DFT results

1. TaTi$_{3}$Sb$_{2}$P$_{2}$ (space group P3m1, trigonal): GGA-PBEsol lowest zone-centre optic mode frequency (negative when imaginary) 94.52 cm-1
2. SbSBr (space group C2/m), at 8 GPa: HSE06+D3 lowest zone-centre optic mode frequency (negative when imaginary) 63.69 cm-1
3. Ta$_{3}$Nb$_{4}$ (space group I4/mmm, tetragonal), (110) biaxial strain, ε = -0.75%: r²SCAN lowest zone-centre optic mode frequency (negative when imaginary) 35.34 cm-1
4. LiLaSn$_{2}$O$_{6}$ (space group R3, rhombohedral): GGA-PBEsol lowest zone-centre optic mode frequency (negative when imaginary) 87.15 cm-1, orientationally averaged electronic relative permittivity ε$_{r}$,∞ 4.644, polarization-averaged long-wavelength refractive index 2.155, linear birefringence (e-ray index minus o-ray index) -0.038
5. Sr$_{2}$MnSeO$_{6}$ (space group I4/m, tetragonal): GGA-PBEsol (remark: not the ground state) lowest zone-centre optic mode frequency (negative when imaginary) -293.8 cm-1
6. lithium metastannate (space group Cmmm, orthorhombic): LDA lowest zone-centre optic mode frequency (negative when imaginary) 211.1 cm-1
7. selenium oxydifluoride (space group P2$_{1}$/m, monoclinic), at 2 GPa: rVV10 lowest zone-centre optic mode frequency (negative when imaginary) 77.92 cm-1
8. Ti$_{2}$Ag (space group I4/mmm, tetragonal): GGA-PBEsol lowest zone-centre optic mode frequency (negative when imaginary) 131.6 cm-1